According to r2SCAN, LaZn2 [P6/mmm] has a states at the Fermi level of 0.92 per eV per atom.
According to r2SCAN, La6Ni2Au [Immm] has a states at the Fermi level of 0.84 per eV per atom.
According to r2SCAN, Sr4LaMg5 [P4/mmm] has a states at the Fermi level of 0.86 per eV per atom.
At the r2SCAN level, FeCrVTi [P4mm] shows a states at the Fermi level of 0.68 per eV per atom.